Calculated properties

fcc La (Fm-3m), (111) surface, ending in La over La by DFT (r2SCAN) => electron work function 3.23 eV [experimental value: La (P63/mmc): work function = 3.3 eV (value at 0 K)]
LuCoC2 (Amm2), (011) surface, ending in half a plane of Lu over Co by DFT (r2SCAN) => electron work function 2.78 eV
Pt₅ZnP (P4/mmm), (001) slab, terminated by half a plane of P, with 2 Pt beneath by DFT (r2SCAN) => electron work function 5.43 eV
3R-La₂Ni₇, (101̄1) slab, La-terminated, with Ni, La and Ni beneath by DFT (r2SCAN) => electron work function 2.76 eV
CdSn₂As₂ (R3̄m), (101̄1) slab, Cd-terminated, with Sn beneath by r2SCAN+rVV10 => electron work function 4.11 eV
Ni2Ge (Pnma), (100) surface, ending in Ni over Ni and Ge by DFT (r2SCAN) => electron work function 4.80 eV
LuZrSb (I4/mmm), (110) slab, Zr-terminated, with LuSb beneath by DFT (r2SCAN) => electron work function 3.42 eV
LaZn₅ (P6/mmm), (101̄0) slab, Zn-terminated, with 2 Zn beneath by DFT (r2SCAN) => electron work function 4.13 eV
Sc₂Rh₅AlB₂ (P4/mbm), (110) slab, B-terminated, with 2 Rh (out of ScRh₂) and 2 Al beneath by DFT (r2SCAN) => electron work function 4.88 eV
antiperovskite Fe₃RhN, (110) slab, FeRhN-terminated, with 2 Fe beneath by DFT (r2SCAN) => electron work function 4.26 eV
Cu₃Co(PO₄)₄ (Pm), (001) slab, O-terminated, with P and O beneath by DFT (r2SCAN) (remark: The work function lies outside the usual range, so it may be wrong) => electron work function 9.17 eV
CeErS₃ (P2₁/m), (101̄) slab, terminated by S (out of CeS), with S, Er, Ce (out of CeS) and ErS₂ beneath by DFT (r2SCAN) => electron work function 4.48 eV
V₂MoFe (Fm3̄m), (111) slab, V-terminated, with Fe beneath by DFT (r2SCAN) => electron work function 3.74 eV
LaMgPd (P6̄2m), (0001) slab, Mg₃Pd₂-terminated, with La₃Pd beneath by DFT (r2SCAN) => electron work function 3.46 eV
YMgNi4 (F-43m), (100) surface, ending in Mg over 2 Ni by DFT (r2SCAN) => electron work function 3.76 eV
PtS-type platinous oxide, (101) slab, O-terminated, with 2 Pt beneath by DFT (r2SCAN) => electron work function 5.56 eV